Calculated properties

TlKO (No. 12), (31-1) surface, outermost layer TlKO, subsurface TlKO, from the bulk band edges; HSE; conduction band minimum below the vacuum level 1.75 eV
NbBi<sub>3</sub>O<sub>7</sub> (No. 20), (001) surface, outermost layer Bi<sub>2</sub>O<sub>3</sub>, subsurface O, from the bulk band edges; HSE; conduction band minimum below the vacuum level 2.13 eV